First-principles data

| crystal | case | functional | remark | result |
|---|---|---|---|---|
| clean NiAl(110) | ordered monolayer of the alkyne C8H6 (R-C≡CH → RCC* + ½ H2, R = phenyl) | r²SCAN+rVV10 on rev-vdW-DF2 geometries | not checked against measurements; a small difference, which magnifies errors | reaction energy per additional molecule as coverage goes from 3.46 to 4.33 nm⁻² (negative if favourable) -1.7 eV |
| pristine (010) surface of β-Ga2O3 | ordered monolayer of the thiol C18H38S (R-SH → RS* + H*, R = octadecyl, H* on a surface anion) | rev-vdW-DF2 | not checked against measurements; the uncoated surface has a lower, rebuilt form; a small difference, which magnifies errors | reaction energy per additional molecule as coverage goes from 2.91 to 4.37 nm⁻² (negative if favourable) -2.6 eV |
| clean wurtzite ZnO(10-10) | ordered monolayer of the carboxylic acid C7HF5O2 (R-COOH → RCOO* + H*, R = pentafluorophenyl, H* on a surface anion) | rev-vdW-DF2 | not checked against measurements; a small difference, which magnifies errors | reaction energy per additional molecule as coverage goes from 2.39 to 2.98 nm⁻² (negative if favourable) -2.8 eV; reaction energy per additional molecule as coverage goes from 2.98 to 3.98 nm⁻² (negative if favourable) -1.9 eV |
| unmodified tantalum (110) | ordered monolayer of the phosphonic acid C11H25O3P (R-PO(OH)2 → RPO3H* + ½ H2, R = undecyl) | optB88-vdW on rev-vdW-DF2 geometries | not checked against measurements; a small difference, which magnifies errors | reaction energy per additional molecule as coverage goes from 3.72 to 4.35 nm⁻² (negative if favourable) -4.3 eV; reaction energy per additional molecule as coverage goes from 4.35 to 5.21 nm⁻² (negative if favourable) -3.9 eV |
| (0001)-oriented α-Al2O3 with a hydroxylated surface (15.3 bridging OH sites/nm²) | ordered monolayer of the silanetriol C11H27NO3Si (O-H* + R-Si(OH)3 → O-Si(OH)2R* + H2O, R = 11-aminoundecyl) | r²SCAN+rVV10 on rev-vdW-DF2 geometries | not checked against measurements; the silanes aren't cross-linked; a small difference, which magnifies errors | reaction energy per additional molecule as coverage goes from 3.41 to 5.11 nm⁻² (negative if favourable) -0.1 eV |
| unmodified copper (100) | ordered monolayer of the alcohol C12H26O (R-OH → RO* + ½ H2, R = dodecyl) | r²SCAN+rVV10 on rev-vdW-DF2 geometries | not checked against measurements; a small difference, which magnifies errors | reaction energy per additional molecule as coverage goes from 3.94 to 4.51 nm⁻² (negative if favourable) -1.8 eV; reaction energy per additional molecule as coverage goes from 4.51 to 5.26 nm⁻² (negative if favourable) -1.7 eV |
| unmodified tungsten (110) | ordered monolayer of the carboxylic acid C12H22O2 (R-COOH → RCOO* + ½ H2, R = undec-10-enyl) | optB88-vdW on rev-vdW-DF2 geometries | not checked against measurements; a small difference, which magnifies errors; at one density or more, a carboxylate has bent over, and binds through its carbon too | reaction energy per additional molecule as coverage goes from 3.54 to 4.04 nm⁻² (negative if favourable) -2.7 eV; reaction energy per additional molecule as coverage goes from 4.04 to 4.72 nm⁻² (negative if favourable) -3.5 eV |
| unmodified palladium (111) | ordered monolayer of the carboxylic acid C5H10O2 (R-COOH → RCOO* + ½ H2, R = butyl) | BEEF-vdW on rev-vdW-DF2 geometries | not checked against measurements; r2SCAN+rVV10's magnetism here may be an artefact; a small difference, which magnifies errors | reaction energy per additional molecule as coverage goes from 3.81 to 4.36 nm⁻² (negative if favourable) -0.7 eV; reaction energy per additional molecule as coverage goes from 4.36 to 5.09 nm⁻² (negative if favourable) 0.2 eV |
| unpassivated (110) face of rutile-structured TiO2 | ordered monolayer of the phosphonic acid C4H11O3P (R-PO(OH)2 → RPO3H* + H*, R = butyl, H* on a surface anion) | r²SCAN+rVV10 on rev-vdW-DF2 geometries | not checked against measurements; sensitive to the slab's thickness; a small difference, which magnifies errors; at one density or more, protons moved, so the layer isn't quite the equation's product | reaction energy per additional molecule as coverage goes from 2.61 to 3.49 nm⁻² (negative if favourable) -1.9 eV |
| clean θ-TaN(0001) (Ta-terminated) | ordered monolayer of the thiol C8H18S (R-SH → RS* + ½ H2, R = octyl) | BEEF-vdW on rev-vdW-DF2 geometries | not checked against measurements; the uncoated surface has a lower, rebuilt form; a small difference, which magnifies errors | reaction energy per additional molecule as coverage goes from 3.84 to 4.48 nm⁻² (negative if favourable) -2.9 eV; reaction energy per additional molecule as coverage goes from 4.48 to 5.38 nm⁻² (negative if favourable) -1.1 eV |
| clean GaN(10-10) | ordered monolayer of the thiol C10H5F17S (R-SH → RS* + H*, R = 1H,1H,2H,2H-perfluorodecyl, H* on a surface anion) | BEEF-vdW on rev-vdW-DF2 geometries | not checked against measurements; a small difference, which magnifies errors | reaction energy per additional molecule as coverage goes from 2.03 to 2.43 nm⁻² (negative if favourable) -3.9 eV; reaction energy per additional molecule as coverage goes from 2.43 to 3.04 nm⁻² (negative if favourable) -3.5 eV |
| unpassivated (110) face of rutile-structured SnO2 | ordered monolayer of the amine C18H39N (R-NH2 → RNH2*, R = octadecyl) | BEEF-vdW on rev-vdW-DF2 geometries | not checked against measurements; sensitive to the slab's thickness; a small difference, which magnifies errors | reaction energy per additional molecule as coverage goes from 2.33 to 3.11 nm⁻² (negative if favourable) -1.4 eV |
| pristine (-111) facet of monoclinic-phase ZrO2 | ordered monolayer of the thiol C11H22S (R-SH → RS* + H*, R = undec-10-enyl, H* on a surface anion) | BEEF-vdW on rev-vdW-DF2 geometries | not checked against measurements; a small difference, which magnifies errors; at one density or more, protons moved, so the layer isn't quite the equation's product | reaction energy per additional molecule as coverage goes from 2.25 to 4.51 nm⁻² (negative if favourable) -0.7 eV |
| bare tetragonal SrTiO3(001), SrO-ended | ordered monolayer of the phosphonic acid C18H39O3P (R-PO(OH)2 → RPO3H* + H*, R = octadecyl, H* on a surface anion) | BEEF-vdW on rev-vdW-DF2 geometries | not checked against measurements; a small difference, which magnifies errors; at one density or more, protons moved, so the layer isn't quite the equation's product; at one density or more, includes a rearrangement of the surface | reaction energy per additional molecule as coverage goes from 2.20 to 3.30 nm⁻² (negative if favourable) -3.8 eV; reaction energy per additional molecule as coverage goes from 3.30 to 4.95 nm⁻² (negative if favourable) -2.0 eV |
| clean MgO(100) | ordered monolayer of the phosphonic acid C8H19O3P (R-PO(OH)2 → RPO3H* + H*, R = octyl, H* on a surface anion) | rev-vdW-DF2 | not checked against measurements; a small difference, which magnifies errors; at one density or more, protons moved, so the layer isn't quite the equation's product; at one density or more, the molecules pull a cation off the surface, and may etch it | reaction energy per additional molecule as coverage goes from 3.79 to 4.55 nm⁻² (negative if favourable) -5.0 eV |
| pristine (001) facet of monoclinic-phase HfO2 | ordered monolayer of the thiol C11H25NS (R-SH → RS* + H*, R = 11-aminoundecyl, H* on a surface anion) | optB88-vdW on rev-vdW-DF2 geometries | not checked against measurements; the surface may rebuild to a lower form; a small difference, which magnifies errors | reaction energy per additional molecule as coverage goes from 2.53 to 3.79 nm⁻² (negative if favourable) -3.2 eV |
| bare CoSi2(111), ending in a Si-Co-Si trilayer | ordered monolayer of the carboxylic acid C9H18O2 (R-COOH → RCOO* + ½ H2, R = octyl) | r²SCAN+rVV10 on rev-vdW-DF2 geometries | not checked against measurements; a small difference, which magnifies errors; at one density or more, includes a rearrangement of the surface | reaction energy per additional molecule as coverage goes from 4.10 to 5.47 nm⁻² (negative if favourable) 0.8 eV |
| unmodified titanium (0001) | ordered monolayer of the phosphonic acid C12H27O3P (R-PO(OH)2 → RPO3H* + ½ H2, R = dodecyl) | r²SCAN+rVV10 on rev-vdW-DF2 geometries | not checked against measurements; r2SCAN+rVV10's magnetism here may be an artefact; a small difference, which magnifies errors; at one density or more, a packing that reacted further is lower, so the layer may not last; at one density or more, without spin, though the layer may be magnetic | reaction energy per additional molecule as coverage goes from 3.37 to 3.85 nm⁻² (negative if favourable) -4.6 eV |
| bare Al(111) | ordered monolayer of the phosphonic acid C18H39O3P (R-PO(OH)2 → RPO3* + H2, R = octadecyl) | optB88-vdW on rev-vdW-DF2 geometries | not checked against measurements; a thicker slab binds a little more weakly; a small difference, which magnifies errors | reaction energy per additional molecule as coverage goes from 3.63 to 4.15 nm⁻² (negative if favourable) -5.8 eV |
| clean RuAl(110) | ordered monolayer of the amine C6H7N (R-NH2 → RNH2*, R = phenyl) | r²SCAN+rVV10 on rev-vdW-DF2 geometries | not checked against measurements; r2SCAN+rVV10's magnetism here may be an artefact; a small difference, which magnifies errors; at one density or more, a ring has leant over, and binds through its carbons | reaction energy per additional molecule as coverage goes from 3.19 to 3.99 nm⁻² (negative if favourable) 0.2 eV |
| unmodified iridium (111) | ordered monolayer of the phosphonic acid C12H11O3P (R-PO(OH)2 → RPO3H* + ½ H2, R = biphenyl-4-yl) | optB88-vdW on rev-vdW-DF2 geometries | not checked against measurements; a thicker slab probably binds a little more strongly; a small difference, which magnifies errors | reaction energy per additional molecule as coverage goes from 3.93 to 4.49 nm⁻² (negative if favourable) -0.4 eV; reaction energy per additional molecule as coverage goes from 4.49 to 5.24 nm⁻² (negative if favourable) -1.6 eV |
| unmodified rhodium (111) | ordered monolayer of the carboxylic acid C8H8O2 (R-COOH → RCOO* + ½ H2, R = benzyl) | optB88-vdW on rev-vdW-DF2 geometries | not checked against measurements; a small difference, which magnifies errors | reaction energy per additional molecule as coverage goes from 3.22 to 4.02 nm⁻² (negative if favourable) -1.7 eV; reaction energy per additional molecule as coverage goes from 4.02 to 4.60 nm⁻² (negative if favourable) 0.0 eV |
| bare ZrN(100) | ordered monolayer of the thiol C12H26S (R-SH → RS* + ½ H2, R = dodecyl) | r²SCAN+rVV10 on rev-vdW-DF2 geometries | not checked against measurements; a small difference, which magnifies errors | reaction energy per additional molecule as coverage goes from 3.18 to 3.82 nm⁻² (negative if favourable) -3.4 eV; reaction energy per additional molecule as coverage goes from 3.82 to 4.77 nm⁻² (negative if favourable) -2.4 eV |
| bare rutile GeO2(110) | ordered monolayer of C6H6O (R-OH → RO* + H*, R = phenyl, H* on a surface anion) | optB88-vdW on rev-vdW-DF2 geometries | not checked against measurements; sensitive to the slab's thickness; a small difference, which magnifies errors; at one density or more, protons moved, so the layer isn't quite the equation's product | reaction energy per additional molecule as coverage goes from 3.74 to 4.20 nm⁻² (negative if favourable) -1.3 eV |
| unmodified rhenium (0001) | ordered monolayer of the thiol C10H5F17S (R-SH → RS* + ½ H2, R = 1H,1H,2H,2H-perfluorodecyl) | r²SCAN+rVV10 on rev-vdW-DF2 geometries | not checked against measurements; a small difference, which magnifies errors | reaction energy per additional molecule as coverage goes from 2.54 to 3.05 nm⁻² (negative if favourable) -4.5 eV; reaction energy per additional molecule as coverage goes from 3.05 to 3.81 nm⁻² (negative if favourable) -2.6 eV |
| unmodified cobalt (0001) | ordered monolayer of the amine C10H6F17N (R-NH2 → RNH2*, R = 1H,1H,2H,2H-perfluorodecyl) | BEEF-vdW on rev-vdW-DF2 geometries | not checked against measurements; a small difference, which magnifies errors | reaction energy per additional molecule as coverage goes from 2.72 to 3.17 nm⁻² (negative if favourable) -0.9 eV; reaction energy per additional molecule as coverage goes from 3.17 to 3.81 nm⁻² (negative if favourable) -1.5 eV |
| clean RuO2(110) | ordered monolayer of the alcohol C12H26O (R-OH → RO* + H*, R = dodecyl, H* on a surface anion) | r²SCAN+rVV10 on rev-vdW-DF2 geometries | not checked against measurements; r2SCAN+rVV10's magnetism here may be an artefact; a small difference, which magnifies errors; at one density or more, protons moved, so the layer isn't quite the equation's product; at one density or more, without spin, though the layer may be magnetic | reaction energy per additional molecule as coverage goes from 3.40 to 5.10 nm⁻² (negative if favourable) -1.9 eV |
| hydrogen-terminated germanium (111) surface with a single hydrogen atom on every outermost germanium atom | ordered monolayer of the alkene C14H28 (Ge-H* + R-CH=CH2 → Ge-CH2CH2R*, R = dodecyl) | BEEF-vdW on rev-vdW-DF2 geometries | not checked against measurements; a small difference, which magnifies errors | reaction energy per additional molecule as coverage goes from 3.61 to 4.81 nm⁻² (negative if favourable) -1.8 eV |
| clean TiN(100) | ordered monolayer of C6H6O (R-OH → RO* + ½ H2, R = phenyl) | rev-vdW-DF2 | not checked against measurements; a small difference, which magnifies errors | reaction energy per additional molecule as coverage goes from 3.74 to 4.48 nm⁻² (negative if favourable) -1.4 eV |
| clean TiC(100) | ordered monolayer of the thiol C10H5F17S (R-SH → RS* + ½ H2, R = 1H,1H,2H,2H-perfluorodecyl) | rev-vdW-DF2 | not checked against measurements; a small difference, which magnifies errors | reaction energy per additional molecule as coverage goes from 2.68 to 3.06 nm⁻² (negative if favourable) -0.4 eV; reaction energy per additional molecule as coverage goes from 3.06 to 3.57 nm⁻² (negative if favourable) -1.4 eV |
| α-quartz SiO2(0001) surface with a geminal silanol density of 9.7 nm⁻² | ordered monolayer of the silanetriol C11H27NO3Si (O-H* + R-Si(OH)3 → O-Si(OH)2R* + H2O, R = 11-aminoundecyl) | r²SCAN+rVV10 on rev-vdW-DF2 geometries | not checked against measurements; the silanes aren't cross-linked; a small difference, which magnifies errors; at one density or more, includes a rearrangement of the surface | reaction energy per additional molecule as coverage goes from 3.25 to 4.87 nm⁻² (negative if favourable) -1.7 eV |
| Si(111), with one OH on each top Si atom | ordered monolayer of the aminosilane C10H17NSi (O-H* + R-SiMe2(NMe2) → O-SiMe2R* + HNMe2, R = phenyl) | optB88-vdW on rev-vdW-DF2 geometries | not checked against measurements; a small difference, which magnifies errors | reaction energy per additional molecule as coverage goes from 2.23 to 2.61 nm⁻² (negative if favourable) -0.8 eV |